Calculated properties

Calculations on WMo3S3Se5 [P3m1] (+3% shear strain between [0001] and [1-100]) with DFT-PBE (remark: doubtful: the gap is so narrow that the bands may be inverted) yield a hole conductivity effective mass (directional harmonic mean) of 1.120 m_e.
With DFT-r2SCAN, we obtain for GeTe [P63/mmc] (remark: doubtful: the gap is so narrow that the bands may be inverted) a hole conductivity effective mass (directional harmonic mean) of 0.051 m_e. Experimentally, GeTe (R3m) has a hole mass of 0.3 m_e (2e+20 carriers per cm³, density-of-states).
Calculations on Mg5ZnO6 [C2/m] (-3.6% uniaxial strain along [100]) with DFT-PBEsol yield a hole conductivity effective mass (directional harmonic mean) of 1.797 m_e, a total energy per atom referenced to zero strain of 10.89 meV atom⁻¹ and a uniaxial stress (tension positive) of -10.65 GPa.
Calculations on AlInO3 [Cm] with mBJ yield a hole conductivity effective mass (directional harmonic mean) of 3.323 m_e.
Calculations on ordered W0.75Mo0.25SeTe [Pmm2] (ε_biax = -1.5% in the (010) plane) with PBE+D3(BJ) yield a hole conductivity effective mass (directional harmonic mean) of 0.572 m_e, a total energy per atom referenced to zero strain of 6.042 meV atom⁻¹ and a direction-averaged in-plane stress σip (positive for tension) of -2.907 GPa.
With DFT-PBEsol, we obtain for Ba2BiO6Ta [Pmm2] (remark: doubtful) a hole conductivity effective mass (directional harmonic mean) of 1.056 m_e.
Calculations on β-AsLi3O4 (under biaxial strain of +1.5% in the (001) plane, other dimensions fixed) with DFT-PBE yield a hole conductivity effective mass (directional harmonic mean) of 3.073 m_e, a total energy per atom referenced to zero strain of 1.904 meV atom⁻¹ and a direction-averaged in-plane stress σip (positive for tension) of 2.250 GPa.
Calculations on ordered Cs0.5Rb0.5F [P4/mmm] with mBJ (remark: doubtful) yield a hole conductivity effective mass (directional harmonic mean) of 2.086 m_e.
Calculations on K2TaNbO6 [P4/mmm] with DFT-PBE (remark: doubtful) yield a hole conductivity effective mass (directional harmonic mean) of 1.436 m_e.
With DFT-PBE, we obtain for AlGa2N3 [Cm] (uniaxially strained by +3% along [100]) a hole conductivity effective mass (directional harmonic mean) of 0.505 m_e, a total energy per atom referenced to zero strain of 8.682 meV atom⁻¹ and a uniaxial stress (tension positive) of 8.020 GPa.
With DFT (LDA), we obtain for Al2MgS2Se2 [R-3m] (under biaxial strain of -2.4% in the (0001) plane, other dimensions fixed) a hole conductivity effective mass (directional harmonic mean) of 0.826 m_e, a total energy per atom referenced to zero strain of 11.25 meV atom⁻¹ and a direction-averaged in-plane stress σip (positive for tension) of -3.614 GPa.
Calculations on a two-dimensional structure of BiSScTe2 (biaxially strained in plane by +2%) with DFT-PBEsol yield a hole conductivity effective mass (directional harmonic mean) of 0.362 m_e, a total energy per atom referenced to zero strain of 4.691 meV atom⁻¹ and an average in-plane stress (tensile positive) of 1.564 N/m.
With r2SCAN+D3(BJ), we obtain for Cd6Se5Te [R3] (uniaxially strained by +2% along [0001]) a hole conductivity effective mass (directional harmonic mean) of 0.265 m_e.
With PBE+D2, we obtain for ordered MoSe0.75Te1.25 [Pm] (under biaxial strain of -3% in the (001) plane, other dimensions fixed) (remark: doubtful) a hole conductivity effective mass (directional harmonic mean) of 0.711 m_e.
With r2SCAN+rVV10, we obtain for O9Pb3Ti2Zr [Cmmm] (P = 6 GPa) a hole conductivity effective mass (directional harmonic mean) of 0.468 m_e.
Calculations on Ga2O5Ti [C2/c] (uniaxially strained by +0.8% along [010]) with optB88-vdW (remark: doubtful) yield a hole conductivity effective mass (directional harmonic mean) of 1.088 m_e.
Calculations on HgMg3S2Se2 [Cmm2] with RPBE (remark: doubtful) yield a hole conductivity effective mass (directional harmonic mean) of 0.454 m_e.
With DFT (LDA), we obtain for InGa7Te8 [P3m1] (remark: doubtful: the gap is so narrow that the bands may be inverted) a hole conductivity effective mass (directional harmonic mean) of 0.073 m_e.
With DFT-r2SCAN, we obtain for ordered Cd2P3I0.5Cl0.5 [C2] (ε_biax = -1.6% in the (010) plane) a hole conductivity effective mass (directional harmonic mean) of 0.494 m_e, a total energy per atom referenced to zero strain of 3.423 meV atom⁻¹ and a direction-averaged in-plane stress σip (positive for tension) of -1.330 GPa.
With PBE+D3(BJ), we obtain for Ga2TeSe [P-6m2] (-3% uniaxial strain along [1-100]) a hole conductivity effective mass (directional harmonic mean) of 0.126 m_e, a total energy per atom referenced to zero strain of 5.717 meV atom⁻¹ and a uniaxial stress (tension positive) of -2.261 GPa.
Calculations on MgO3Zn2 [Imm2] (uniaxially strained by +2% along [010]) with vdW-DF yield a hole conductivity effective mass (directional harmonic mean) of 0.767 m_e.
Calculations on ordered Zr0.5Ti0.5O2 [Cm] with DFT (LDA) (remark: doubtful) yield a hole conductivity effective mass (directional harmonic mean) of 4.767 m_e.
Calculations on ordered LiTa0.5Nb0.5O3 [R-3] (+2.4% strain along [1-100], no Poisson relaxation) with DFT-PBE (remark: doubtful) yield a hole conductivity effective mass (directional harmonic mean) of 1.905 m_e.
With DFT-PBEsol, we obtain for HfO6Zr2 [Immm] (P = 4.5 GPa) (remark: doubtful) a hole conductivity effective mass (directional harmonic mean) of 0.697 m_e.
With DFT-PBE, we obtain for defect chalcopyrite HgGa2Se4 [I-4] (-1.5% uniaxial strain along [001]) a hole conductivity effective mass (directional harmonic mean) of 0.235 m_e.
Calculations on ordered Hf0.75Zr0.25Se2 [C2/m] (ε_biax = -2% in the (100) plane) with r2SCAN+rVV10 yield a hole conductivity effective mass (directional harmonic mean) of 0.256 m_e.
Calculations on GaAl2N3 [P3m1] (-3% biaxial strain in the (0001) plane) with DFT (LDA) yield a hole conductivity effective mass (directional harmonic mean) of 0.675 m_e.
Calculations on GeMgO3 [I4/mcm] with LAK (remark: doubtful) yield a hole conductivity effective mass (directional harmonic mean) of 2.012 m_e.
With DFT (LDA), we obtain for ScGaO3 [C2/m] (+3.38% shear strain between [001] and [010]) (remark: doubtful) a hole conductivity effective mass (directional harmonic mean) of 1.350 m_e.
Calculations on CdHgMgS3 [P3m1] with DFT-PBEsol yield a hole conductivity effective mass (directional harmonic mean) of 0.254 m_e.
Calculations on SSe5Zn6 [Cm] with DFT-PBE yield a hole conductivity effective mass (directional harmonic mean) of 0.291 m_e.
Calculations on 21R-SiC [R3m] (-0.8% biaxial strain in the (0001) plane) with GFN1-xTB (tight binding) yield a hole conductivity effective mass (directional harmonic mean) of 1.071 m_e. When unstrained SiC (phase not stated) is measured, the hole mass is 1 m_e (mean value).